rhombohedral IrSrGe2 (R-3m) by PBEsol+SOC → density of states within about 0.2 eV of the Fermi energy 0.595 states/eV per atom
tetragonal Al4Co2Fe (I4/mmm) by DFT (r2SCAN) (remark: doubtful) → density of states within about 0.2 eV of the Fermi energy 0.222 states/eV per atom, spin polarization near the Fermi level -39.67 %, arithmetic mean of the Voigt and Reuss shear moduli 102.5 GPa, Hill-averaged Young's modulus 244.2 GPa, C11 254.6 GPa, C12 69.09 GPa
tetragonal ZnNbSc2 (P4/mmm), -3.6% biaxial strain in the (100) plane by DFT-PBEsol → density of states within about 0.2 eV of the Fermi energy 0.923 states/eV per atom, mean Fermi speed 3.030 10⁵ m/s, strain energy 25.49 meV per atom, average in-plane stress (tensile positive) -5.760 GPa
orthorhombic AlTa2 (Fmmm), on the lattice of Mo2Al by hybrid DFT (HSE06) → density of states within about 0.2 eV of the Fermi energy 0.540 states/eV per atom, mean Fermi speed 5.596 10⁵ m/s
tetragonal Nb2S (P4/nmm), +2% uniaxial strain along [110] by r2SCAN+D3(BJ) → density of states within about 0.2 eV of the Fermi energy 0.626 states/eV per atom, strain energy 5.997 meV per atom, uniaxial stress (+ tensile, − compressive) 5.468 GPa
trigonal Ni2ScCaAs2 (P-3m1) by optB86b-vdW → density of states within about 0.2 eV of the Fermi energy 0.648 states/eV per atom
Ca2PdNiZn (Imm2) by DFT (LDA) → density of states within about 0.2 eV of the Fermi energy 0.458 states/eV per atom
Ni2AgIn (P4/mmm) by hybrid DFT (HSE06) → density of states within about 0.2 eV of the Fermi energy 0.219 states/eV per atom, arithmetic mean of the Voigt and Reuss shear moduli 56.35 GPa, Hill-averaged Young's modulus 148.4 GPa, C11 206.4 GPa, C12 76.06 GPa, C13 120.8 GPa
LaRuGe (P63/mmc) by DFT (LDA) → density of states within about 0.2 eV of the Fermi energy 0.749 states/eV per atom
CuZrSn (P63mc) by WC → density of states within about 0.2 eV of the Fermi energy 0.422 states/eV per atom
tetragonal ZnLu2La (P4mm), on the lattice of LaSc2Zn by DFT-PBEsol → density of states within about 0.2 eV of the Fermi energy 1.000 states/eV per atom, mean Fermi speed 3.198 10⁵ m/s, direction-averaged Drude plasma frequency 3.691 eV, in-plane Drude plasma frequency 4.122 eV, bare c-axis plasma frequency ω_p,c 2.624 eV, bulk resistivity × MFP, directional mean 14.80 10⁻¹⁶ Ω m²
tetragonal W2Ru2CN (I-4m2) by TPSS → density of states within about 0.2 eV of the Fermi energy 0.873 states/eV per atom
tetragonal Mo2W4NbTa (P-4m2) by DFT-PBEsol → density of states within about 0.2 eV of the Fermi energy 0.415 states/eV per atom, arithmetic mean of the Voigt and Reuss shear moduli 124.9 GPa, Hill-averaged Young's modulus 326.4 GPa, C11 443.4 GPa, C12 221.5 GPa, C13 176.7 GPa
gamma′-Co3Ti, -1.2% biaxial strain in the (111) plane by MN15-L (remark: doubtful) → density of states within about 0.2 eV of the Fermi energy 0.816 states/eV per atom, mean Fermi speed 2.958 10⁵ m/s, spin polarization near the Fermi level -88.12 %, largest local spin magnetic moment μ_spin 1.464 Bohr magnetons
trigonal Fe7Mn2 (P-31m) by DFT-PBEsol (remark: not the ground state; doubtful) → density of states within about 0.2 eV of the Fermi energy 1.618 states/eV per atom, arithmetic mean of the Voigt and Reuss shear moduli 175.2 GPa, Hill-averaged Young's modulus 444.2 GPa, C11 604.3 GPa, C12 202.5 GPa, C13 149.2 GPa
hexagonal Zn4AuZr (P6/mmm), +0.8% biaxial strain in the (11-20) plane by DFT-PBEsol → density of states within about 0.2 eV of the Fermi energy 0.404 states/eV per atom, strain energy 1.428 meV per atom, average in-plane stress (tensile positive) 1.723 GPa